DFT results

formula; symmetry; method; modulus of rigidity (G) [GPa]; Young modulus [GPa]; Poisson's ratio ν; mass per unit volume [g/cm^3]; K [GPa]; AU; experimental value
Ni5Ga3; Cmmm; r²SCAN; 75.0; 199; 0.32; 9.08; 188; 0.87; -
TaNb14In; P4/mmm; r²SCAN; 39.3; 109; 0.39; 9.08; 170; 0.53; -
HfIr7; Fm-3m; r²SCAN; 209; 519; 0.24; 21.5; 335; 0.31; -
La2NiGe3; Fmmm; r²SCAN; 56.8; 140; 0.23; 6.88; 86.4; 0.07; -
SrZn(SeO3)2; P21/c; r²SCAN; 18.5; 46.6; 0.26; 4.30; 29.7; 0.96; SrZn(SeO3)2 (monoclinic): density 4.35 g/cm³ (calculated from X-ray cell)
La8IrAl2; C2/m; r²SCAN; 15.7; 41.9; 0.34; 6.70; 42.2; 1.0; -
BaCaZnAs2; Cmc21; r²SCAN+rVV10; 31.6; 78.3; 0.24; 4.96; 48.2; 0.45; -
NdRu2Si2; I4/mmm; r²SCAN; 87.2; 217; 0.25; 7.73; 138; 0.27; -
Fe3PdN; Pm-3m; r²SCAN; 47.1; 131; 0.39; 8.41; 206; 0.18; -
Ta3W4Cr; P4/mmm; r²SCAN; 98.6; 263; 0.34; 17.2; 266; 0.13; -
V4SiTe4S4; F-43m; r²SCAN; 30.8; 74.0; 0.20; 4.72; 41.5; 0.33; -
SrCaSn2S4; P2/m; r²SCAN+rVV10; 33.4; 84.4; 0.26; 4.09; 59.5; 1.3; -
Sr2AlWO6; I4/mmm; r²SCAN+U; 91.4; 236; 0.29; 6.84; 187; 0.11; -
C28H30MnN6O8S2; P-1; r²SCAN+rVV10; 4.4; 12.0; 0.36; 1.53; 12.9; 4.6; -
Ba2InAsO; P21/m; r²SCAN+rVV10; 21.7; 56.1; 0.29; 5.57; 44.4; 0.61; -
Y4Ga2S; C2/m; r²SCAN; 42.6; 106; 0.24; 5.07; 67.1; 1.0; -
Hf2ON2; P1; r²SCAN; 108; 280; 0.29; 10.5; 225; 0.02; -
La6AsP2Se3; C2/m; r²SCAN+rVV10; 42.8; 108; 0.26; 5.93; 75.6; 1.4; -
MnNi4Si; C2/m; r²SCAN; 79.0; 209; 0.33; 8.05; 200; 1.9; -
BaAuInGa2; Imm2; r²SCAN; 28.7; 73.9; 0.29; 8.04; 58.3; 0.41; -
BiCr2SbO8; Cmmm; r²SCAN+U; 105; 270; 0.28; 6.91; 204; 1.5; -
Sc4CoRh2Pd; R-3m; r²SCAN; 55.8; 146; 0.31; 6.84; 127; 0.00; -
C16H14BN6Tl; P21; r²SCAN+rVV10; 3.7; 10.1; 0.37; 2.14; 12.7; 3.4; -
Ca3ScNi8; R3m; r²SCAN; 44.6; 118; 0.32; 6.02; 112; 0.23; -